Computed values

Q: What does G0W0 with spin-orbit coupling give for tetragonal perovskite lead titanate?
A: The calculated bandgap energy is 3.48 eV.

Q: What does r2SCAN meta-GGA give for ordered Ga0.5Al0.5Sb in P-4m2, no. 115?
A: The crystallographic density Dx is 4.84 g/cm³ and the cohesive energy (E_coh) is 3.13 eV atom⁻¹.

Task: estimate the r2SCAN meta-GGA result for the (111) surface of Ru2FeSi in Fm-3m.
Answer: surface formation energy 3.00 J m-2

Q: What does r²SCAN+rVV10 give for Si2H2S3 in P-421c, no. 114?
A: The cell volume per atom is 18.3 Å³/atom.

Task: estimate the r2SCAN meta-GGA result for the (111) surface of Be15CdSn16P32 in P-4.
Answer: surface formation energy 0.96 J m-2

Q: What does r2SCAN meta-GGA give for Ba3ReN3 in P63/m, no. 176?
A: The net spin moment is 0.00 μB per atom.

Task: estimate the r²SCAN+rVV10 result for a (104) slab of YAgBi2 in P4/nmm, no. 129.
Answer: surface formation energy 0.81 J m-2

Q: What does r2SCAN meta-GGA give for the (012) surface of WO3 in P21/c?
A: The surface formation energy is 0.54 J m-2.

Q: What does r2SCAN meta-GGA give for nickelphosphide (trinickel phosphide)?
A: The heat of formation is -0.44 eV atom⁻¹.
In experiments on Ni3P (I-4), the formation enthalpy is -220 kJ/mol.

Task: estimate the r2SCAN meta-GGA result for a (311) slab of Pr3CoC4 in C2/m, no. 12 (spin-paired calculation).
Answer: surface formation energy 1.10 J m-2

Q: What does r²SCAN+rVV10 give for a (100) slab of HfNbO4 in I41md, no. 109?
A: The VBM depth below vacuum is 4.06 eV.

Q: What does r2SCAN meta-GGA give for Ba2Bi2O5 in P21/c, no. 14?
A: The crystallographic density Dx is 7.55 g/cm³, the energy relative to competing phases is -21 meV atom⁻¹ and the cohesive energy (E_coh) is 4.61 eV atom⁻¹.

Q: What does HSE06 hybrid DFT give for SmErO3 in Pnma, no. 62 (remark: 4f levels left out)?
A: The calculated direct band gap is 6.32 eV.

Task: estimate the r2SCAN meta-GGA result for a (21-30) slab of Hf3Nb2Ga3 in P63/mcm, no. 193.
Answer: surface formation energy 2.35 J m-2

Q: What does r2SCAN meta-GGA give for a dilute Nb impurity in Ga2Ti5N3 in R-3m, no. 166?
A: The enthalpy of dissolution per Nb atom is -0.25 eV, the solution energy of Nb at the solubility limit is 0.47 eV and the volume change per Nb solute atom is 0.9 Å^3.

Task: estimate the r2SCAN meta-GGA result for Ba5PbTa36O96 in C2, no. 5.
Answer: net spin moment 0.00 μB per atom

Task: estimate the r²SCAN+rVV10 result for thallium tantalum selenide in I-43m, no. 217.
Answer: heat of formation -0.68 eV atom⁻¹

Task: estimate the r2SCAN meta-GGA result for Hf2RuOs in Fm-3m, no. 225.
Answer: bulk modulus K 222 GPa

Task: estimate the r2SCAN meta-GGA result for SmBi2O4Br in P4/mmm, no. 123.
Answer: elongation of the Wulff polyhedron 1, flatness of the Wulff construction 1.89, fractional area of the dominant set of symmetry-equivalent faces on the Wulff polyhedron 48 %, area-weighted mean surface energy from the Wulff construction 0.54 J m-2, formation energy ΔEf for a 5 nm crystallite -2.064 eV atom⁻¹ and equilibrium morphology sphericity 0.87

Task: estimate the r2SCAN meta-GGA result for ZrCo2Si2 in I4/mmm, no. 139.
Answer: mean formation energy of a set of vacancies 2.23 eV

Q: What does DFT-LDA give for CdTi4N3 in P63/mmc?
A: The heat of formation is -1.70 eV atom⁻¹.

Q: What does r2SCAN meta-GGA give for AlTaO4 in Pbcn?
A: The heat of formation is -3.22 eV atom⁻¹.

Q: What does r2SCAN meta-GGA give for ordered Ba0.5Ca0.5O2 in P-1, no. 2?
A: The crystallographic density Dx is 4.44 g/cm³, the energy relative to competing phases is 63 meV atom⁻¹ and the cohesive energy (E_coh) is 4.62 eV atom⁻¹.

Q: What does the study of doping limits (r²SCAN+rVV10, against HSE06's band edges) give for CuZnAuSnSe4 in I-4?
A: The depth of the n-type pinning level below the bottom of the conduction band is 0.37 eV and the p-type doping limit above the VBM is 0.43 eV.